Crystal; Space group; System; Theory; Electronic density of states near the Fermi level (within about 0.4 eV) [states/eV per atom]
CNb2Sn MAX phase; P63/mmc; point defect Pb_Sn, 1 of 8 replaced; DFT-PBEsol; 0.488